We ran r2SCAN+U on interstitial O in Ba4CaLaFe6O16 (P4/mmm) and found that its O–host binding energy for a single guest atom is -0.12 eV, its ΔV on adding one O atom is -1.0 Å3 and its O-induced change in net cell magnetic moment (one atom added) is -1.21 μB.

When orthorhombic HgLi₂S₂ (#33) is calculated with r2SCAN+rVV10, the K_0 is 23 GPa.

When monoclinic C₃AsN₃F₈ (#15) is calculated with an optimally tuned hybrid with spin-orbit coupling, the calculated energy gap is 9.24 eV.

When orthorhombic HgTe (mercury telluride) (#51) is calculated with r2SCAN+rVV10, the net spin moment is 0.00 μ_B/atom.

We ran the study of doping limits (r2SCAN+rVV10, against HSE06's band edges) on monoclinic MgPb₄Se₅ (#12) and found that its p-type pinning level E_pin − E_VBM is -0.57 eV and its n-type doping limit below the conduction band minimum is 0.03 eV.

When cubic Ga₃Rh₈Y₃ (#221) is calculated with r2SCAN, the net spin moment is 0.00 μ_B/atom.

When BaSr2BiIBr2 (P4/mmm) is calculated with HSE06, the calculated energy gap is 1.50 eV.

When Y6Ir17 (P-6m2) is calculated with r2SCAN, the ρ_calc is 15.32 g/cm³, the decomposition energy (negative if stable) is 23 meV atom⁻¹, the E_coh per atom is 6.99 eV/atom and the total DOS at the Fermi energy is 0.78 per eV per atom.